Simulation summary

When N at a subsurface interstitial site of Cu(111) (weakest-bound of 5 N_ads per cell (9.9 nm⁻²) taken to its lowest-energy N_sub site ≤ 2.15 Å deep, the rest remaining N_ads) is calculated with rev-vdW-DF2 (remark: this method missed its lab check on pure metals; the layer reconstructs the surface, and other reconstructions may be lower; metastable, as a structure with a displaced host atom lies over 1 eV lower; reference state: metastable, as a structure with two adatoms bonded lies lower), the energy difference ΔE with respect to N at the surface adsorption site is -0.87 eV.

We ran rev-vdW-DF2 on subsurface interstitial N under the Co/Si-terminated CoSi(100) surface (1.3 N atoms/nm², most stable site up to 2.15 Å deep) (remark: this method missed its lab check on pure metals) and found that its energy difference ΔE with respect to N at the surface adsorption site is 1.48 eV.